With DFT-PBEsol, we obtain for Ag at the Σ5 (001) twist grain boundary in bcc Mo (one solute atom per 0.99 nm²) (remark: only its sign in r2SCAN was checked against measurements) a Rice-Wang change in the work of separation per solute atom (negative if embrittling) (solute at its most stable site on either fracture surface) of -1.66 eV. With transition-state theory on optB88-vdW//r2SCAN+rVV10, we obtain for H2 adsorbed on amorphous Si3N4 with 4.3 NH2 and 4.3 NH per nm², carrying the product of N-H* + Ru(EtCp)(dmpd) → N-Ru(EtCp)* + Hdmpd (supercell area 1.16 nm², p_gas = 10 Pa) (remark: not checked against measurements; includes a rearrangement of the surface; one patch of a glass that a learned potential made; the precursor's own reaction is doubtful; the reference surface relaxed to a lower form; the slab has a lower form) a log10 of the equilibrium fractional coverage by the intact molecule, ignoring reactions (250 °C) of -9.1. With HISS, we obtain for the •Ga≡As3 defect near the HfO2/GaAs(110) interface (lower GaAs (110) face against HfO2, interface 2, 0.9 Å into GaAs) (remark: one site in one model; the same calculation in HSE06 failed its lab check on Si and SiC) a transition level above valence band of GaAs (+1/0) of 1.32 eV and a transition level above valence band of GaAs (0/-1) of 1.41 eV. Calculations on a single gas-phase pair of neutral Zn and Pd atoms (in the lowest electronic state located) with scalar-relativistic r2SCAN yield an energy of the next electron configuration found above the lowest (0.3 Å apart) of 0.96 eV, an energy of the next electron configuration found above the lowest (0.35 Å apart) of 0.86 eV, an energy of the next electron configuration found above the lowest (0.4 Å apart) of 0.07 eV, an energy of the next electron configuration found above the lowest (0.5 Å apart) of 0.30 eV, an energy of the next electron configuration found above the lowest (0.8 Å apart) of 0.95 eV and an energy of the next electron configuration found above the lowest (0.9 Å apart) of 0.37 eV. With optB88-vdW on rev-vdW-DF2 geometries, we obtain for an ordered monolayer of the carboxylic acid C13H26O2 (R-COOH → RCOO* + ½ H2, R = dodecyl) on bare Ag(111) surface (grafting density 3.97 molecules/nm², 2 per simulation cell) (remark: this kind of calculation missed its lab check; such changes were mostly too negative; noisy by about 0.05 eV) a change in work function on coating of -0.38 eV. Calculations on a C atom (bonded to H, O and 2 C) of intact adsorbed AlMe2(OiPr) on amorphous InGaZnO4 with 6.9 OH groups/nm² (coverage 0.86 × 10¹⁴ cm⁻²) with PBEsol ΔSCF on r2SCAN+rVV10 geometries (remark: not checked against measurements; one small patch, and a learned potential made the glass; the surface is metastable, as it has a lower form; a bond of the surface opens) yield a core-level C 1s binding-energy shift (relative to C bonded to H, O and 2 C in gaseous AlMe2(OiPr)) of -0.58 eV. Calculations on the reaction Ir(CH2CHCH2)3(g) + 21/2 O2(g) → Ir(s) + 9 CO2(g) + 9/2 H2(g) + 3 H2O(g) with RPBE//rev-vdW-DF2 (remark: this method missed its lab check, putting depositions too far uphill) yield an electronic reaction energy of -43.16 eV, a reaction free energy with each gas at 1 bar (200 °C) of -46.37 eV, a reaction free energy with each gas at 1 bar (300 °C) of -46.94 eV and a reaction free energy with each gas at 1 bar (400 °C) of -47.52 eV. Calculations on gaseous CHF2CF2CH2F (name: 1,1,2,2,3-pentafluoropropane) with ωB97X-D3(BJ) yield a shortest C-F bond length of 1.359 Å, a longest C-F bond length of 1.382 Å, a C-H bond length of 1.092 Å, a shortest C-C bond length of 1.519 Å and a longest C-C bond length of 1.536 Å. With ωB97M-V//ωB97X-D3(BJ), we obtain for the gas-phase dissociative electron attachment e⁻ + NHiPr → (CH3)2CNH + H⁻ (parent molecule: isopropylaminyl radical) (remark: not checked against measurements) a thermochemical threshold energy at 0 K of 0.21 eV. Calculations on the reaction Si2H6(g) → SiH3* + SiH3* (dissociative adsorption) at the two atoms of one dimer (bare Si and bare Si) on H-precovered Si(001)-(2×1), reaction site excepted, with one P atom as the nearest non-bonded top-layer neighbour of like type (no H bonded to P, surface unit cell of 2.36 nm²) with transition-state theory on RPBE//r2SCAN+rVV10 (remark: r2SCAN+rVV10 missed its lab check on barriers) yield a log10 of the rate of crossing the barrier in s⁻¹ (from the gas at 1 Torr, per free site, 400 °C) of -2.9, a log10 of the rate of crossing the barrier in s⁻¹ (from the gas at 1 Torr, per free site, 600 °C) of -1.7, a log10 of the rate of crossing the barrier in s⁻¹ (from the gas at 1 Torr, per free site, 800 °C) of -0.9 and a log10 of the rate of crossing the barrier in s⁻¹ (from the gas at 1 Torr, per free site, 1000 °C) of -0.3. With binary-encounter-Bethe (BEB) theory on Hartree-Fock orbitals with an ωB97M-V threshold, we obtain for gaseous Ta(OMe)2 (name: dimethoxotantalum) (remark: not checked against measurements; Hartree-Fock's electronic state may differ from DFT's; a ground state's spin is unsure) an electron-impact ionization rate coefficient (Maxwellian electrons, kT = 2 eV) of 1.2e-15 m³/s, an electron-impact ionization rate coefficient (Maxwellian electrons, kT = 3 eV) of 6.1e-15 m³/s, an electron-impact ionization rate coefficient (Maxwellian electrons, kT = 5 eV) of 2.7e-14 m³/s and an electron-impact ionization rate coefficient (Maxwellian electrons, kT = 10 eV) of 1.1e-13 m³/s. Calculations on the reaction [C6H5N]H* + AlMe3 → [C6H5N]AlMe2* + CH4 (AlMe3 = trimethylaluminium) at a full inhibitor layer of aniline (bound by aniline + OH* → C6H6N* + H2O; 4.5 per nm²) on amorphous Al2O3 with 7.2 OH/nm² (1.11 nm² of surface per supercell) with r2SCAN+rVV10 (remark: not checked against measurements; one patch of a glass that a learned potential made; the slab has a lower form) yield a transition-state energy (relative to the separated reactants) of 1.52 eV, an activation barrier (from the adsorbed state) of 2.02 eV, a reaction energy (from the separated reactants to the adsorbed products) of 0.42 eV and a reaction energy (from the separated reactants to the separated products) of 0.01 eV. With DFT-HSE06, we obtain for Sb incorporated on the Al sublattice in zinc-blende AlAs (net charge +2 e) (remark: from a small supercell, whose images affect the defect strongly) a distance from Sb to As (the 4 nearest As) of 2.60 Å and a stretching force constant between Sb and As (the 4 nearest As) of 6.6 eV/Å². With RPBE-D3//r2SCAN+rVV10, we obtain for BBr3 adsorbed on α-cristobalite SiO2(101) with 4.9 × 10¹⁴ single silanols per cm² (not dissociated, surface concentration 0.61E14 cm-2) (remark: the same calculation in r2SCAN+rVV10 missed its lab check) an adsorption energy (negative if bound) of -0.53 eV. With PBEsol ΔSCF on r2SCAN+rVV10 geometries, we obtain for a surface Ru atom (bonded to 6 Al and 4 Ru, and to N of the adsorbate; 0.1 Å above the adsorbate-free surface's top heavy atom) beside reacted Sn(NMe2)4 (split into C6H18N3Sn (on Al and Ru) and C2H6N (on Al and Ru)) on bare RuAl(110) surface (coverage 1.00 × 10¹⁴ cm⁻²) (remark: its lab check passed, but had no case like this; other products may be lower) a core-level Ru 3d5/2 binding-energy shift (relative to the substrate's own line) of 0.07 eV. With B2GP-PLYP-D3(BJ)//ωB97X-D3(BJ), we obtain for the process PH2Br(g) + e⁻ → PH2(g) + Br⁺(g) + 2e⁻ (remark: not checked against measurements) a thermochemical threshold energy at 0 K of 14.31 eV. With DFT-PBEsol, we obtain for Ti-doped tetragonal HfO2 (P42/nmc) with 6.25% of the cation sites substituted (+2% biaxial strain relative to the polar phase's (111) plane, lowest-energy orientation for this phase, one Hf30Ti2O64 SQS cell) (remark: not checked against measurements; the tetragonal cell is distorted, and is tetragonal only on average) a mean optical permittivity of 5.23. With ωB97X-D3(BJ), we obtain for gaseous Os(OH)3⁻ (singlet, anion of: trihydroxoosmium) (remark: a ground state's spin is unsure) a zero-point energy of 1.133 eV, a lowest harmonic wavenumber of 176 cm-1 and a highest harmonic wavenumber of 3715 cm-1. With optB88-vdW//rev-vdW-DF2, we obtain for the reaction Ru(cod)(CO)3(g) + 2 chd(g) → Ru(s) + 10/3 C6H6(g) + 3 CO(g) + 4 H2(g) (chd: 1,3-cyclohexadiene, cod: 1,5-cyclooctadiene) (remark: this method missed its lab check, putting depositions too far uphill) an electronic reaction energy of 2.28 eV, a reaction free energy with each gas at 1 bar (200 °C) of -3.43 eV, a reaction free energy with each gas at 1 bar (300 °C) of -4.41 eV and a reaction free energy with each gas at 1 bar (400 °C) of -5.38 eV. With harmonic transition-state theory on r2SCAN+rVV10//rev-vdW-DF2, we obtain for the elementary step SiF2N(CH3)2* → N(CH3)2* + SiF2* over the Si termination of C49-TiSi2(021) indexed with a < c < b (remark: the same calculation in rev-vdW-DF2 missed its lab check on barriers) a log10 of the forward rate constant in s⁻¹ (200 °C) of 6.3, a log10 of the forward rate constant in s⁻¹ (300 °C) of 7.6, a log10 of the forward rate constant in s⁻¹ (400 °C) of 8.6 and a log10 of the backward rate constant in s⁻¹ (300 °C, per site at unit coverages) of 4.5. Calculations on the gas-phase ion-pair dissociation e⁻ + SeOF4 → SeF4⁺ + O⁻ + e⁻ with CCSD(T)//ωB97X-D3(BJ) (remark: not checked against measurements) yield a thermochemical threshold energy at 0 K of 13.06 eV. With r2SCAN+rVV10, we obtain for rutile-type TiO2 with 4 substitutional Al on the Ti sublattice and 2 vacancies on the O sublattice per 12-formula-unit cell (one quasi-random cell, stress-free, space group Pm) (remark: not checked against measurements) a share of O in the valence band edge of 0.98, a share of Ti in the conduction band edge of 0.90 and a share of O in the conduction band edge of 0.09. Calculations on Nb incorporated on the Ni sublattice in cubic NiAl in Pm-3m with LAK + defect scattering theory (remark: not checked against measurements) yield a residual resistivity in the dilute limit of 19.7 μΩ cm per at.%. With HSE06 on r2SCAN geometries, we obtain for an O atom (bonded to 2 In and 1 Zn; 3.97 Å from the defect) at interstitial H (charge +1; as a hydroxyl; nearest metals Zn at 2.5 Å, In at 2.7 Å, Ga at 2.8 Å, Ga at 3.0 Å and In at 3.1 Å) in amorphous InGaZnO_x (In/Ga/Zn molar ratio 3/1/2) (remark: such values missed their lab check; a learned potential made the glass; the structure isn't a minimum in HSE06) a quadrupole coupling C_Q of ¹⁷O of 5.87 MHz. With r2SCAN on HSE06 geometries, we obtain for Zn incorporated on the Ga sublattice in beta-Ga2O3 in C2/m (charge +1, spin 1, on the Ga site with 4 O at a mean 1.84 Å, about Cs symmetry, nucleus: Ga with 4 O at 1.82 to 1.87 Å, 3.22 Å from the atom with the most spin, mean of 2 alike) a quadrupole coupling eQVzz/h of ⁶⁹Ga of 20.3 MHz and a net spin on the atom (in its Voronoi cell) of -0.003 electrons. Calculations on the O2 interstitial in amorphous Ga-Zn oxide with a cation ratio of Ga:Zn = 1:1 (charge -2, as a peroxide ion, with O bonded to Ga at 1.99 Å, Zn at 2.21 Å, and O bonded to Ga at 1.85 Å, Zn at 2.00 Å, Zn at 2.44 Å) with DFT-r2SCAN (remark: a learned potential made the glass) yield a O-O bond length of 1.481 Å, a highest harmonic wavenumber of the defect's atoms, with the host held of 904 cm-1 and a mean Bader charge of that O of -0.72 e. With PBE0-D3(BJ)//ωB97X-D3(BJ), we obtain for the gas-phase electron-impact dissociative ionization e + GaFI2 → GaFI⁺ + I + 2e (remark: not checked against measurements) a thermochemical threshold energy at 0 K of 10.98 eV. With optB88-vdW//PBE0-D3(BJ), we obtain for the gas-phase reaction MoOCl3 → MoOCl2 + Cl a reaction enthalpy at 298 K of 352.7 kJ/mol. With PBE0-D3(BJ)//ωB97X-D3(BJ), we obtain for gaseous CHClBrI (name: bromochloroiodomethane) (remark: not checked against measurements) an adiabatic ionization energy (the cation is rearranged) of 9.39 eV, a vertical electron affinity of 0.43 eV, an adiabatic electron affinity (the anion is in loosely held pieces) of 1.59 eV and an anion vertical detachment energy (the anion is in loosely held pieces) of 3.32 eV. With ωB97M-V//ωB97X-D3(BJ), we obtain for the gas-phase abstraction Ru(dmbd)(CO)3 + NH2 → Ru(CH3C(CH2)C(CH2)CH2)(CO)3 + NH3 (dmbd: 2,3-dimethylbutadiene) (remark: this method missed its lab check on activation energies) an activation enthalpy at 298 K (from separated reactants, doublet path) of 26.4 kJ/mol. With binary-encounter-Bethe (BEB) theory on Hartree-Fock orbitals with an ωB97M-V threshold, we obtain for gaseous Ru(allyl)Cl(CO) (name: (allyl)(carbonyl)chlororuthenium) (remark: not checked against measurements; Hartree-Fock's electronic state may differ from DFT's) a total electron-impact ionization cross section at 70 eV of 17.4 Å², a total electron-impact ionization cross section at 100 eV of 17.2 Å², a total electron-impact ionization cross section at 200 eV of 14.0 Å², a total electron-impact ionization cross section at 500 eV of 8.39 Å² and a total electron-impact ionization cross section at 1000 eV of 5.13 Å². Calculations on cubic W in Im-3m (pulled along [111] under a steady isostatic pressure of 4 GPa, otherwise free to deform, stress and strain zeroed after pressurization) with RPBE yield a true tensile stress (at 15% tensile strain) of 32.4 GPa, a true tensile stress (at 17.5% tensile strain) of 35.5 GPa, a true tensile stress (at 20% tensile strain) of 38.0 GPa, a true tensile stress (at 22.5% tensile strain) of 39.7 GPa, a true tensile stress (at 25% tensile strain) of 40.4 GPa and a true tensile stress (at 27.5% tensile strain) of 39.2 GPa.